According to DFT-r2SCAN, near-interface oxygen vacancy in a-HfO₂/a-InGaZn₄O₇ (0.8 Å into the amorphous HfO2 from interface 2, total charge +2, reaction: H in the O vacancy + H on a nearby anion → the vacancy + H2) (remark: one path at one site in one model; the reactants have a lower arrangement; the products have a lower arrangement; not checked against measurements) has a reaction energy (final less initial state) of 0.04 eV.